formula	symmetry	case	functional	result
wurtzite BeO	P63mc	Li on Be's site, charge -1	HSE	interatomic separation r(Li-O) for the 3 O atoms closest to Li 1.79 angstrom; k_stretch(Li–O) for the 3 nearest O atoms 5.5 eV/Å²; Li–O distance (4th nearest O atom) 1.81 angstrom; spring constant along the line from lithium to the 4th closest oxygen atom 4.6 eV/Å²
α-Al2O3	-	Li dopant on an Al site, charge state -2	HSE	interatomic separation r(Li-O) for the 3 O atoms closest to Li 1.91 angstrom; k_stretch(Li–O) for the 3 nearest O atoms 2.1 eV/Å²; Li–O distance (4th to 6th nearest O atoms) 2.17 angstrom; radial spring constant between lithium and the 4th to 6th closest oxygen atoms -0.7 eV/Å²